First-principles data

When SiH3(NEt2) adsorbed on bare anatase TiO2(101) (coverage 0.86 per nm², intact) is calculated with rev-vdW-DF2//r2SCAN+rVV10 (remark: not checked against measurements), the adsorption energy (negative if bound) is -0.84 eV. We ran vdW-DF2 on SiMe3(OEt) adsorbed on bare TiN(100) (coverage 0.86 per nm², intact) (remark: the same calculation in r2SCAN+rVV10 missed its lab check) and found that its adsorption energy (negative if bound) is -0.74 eV.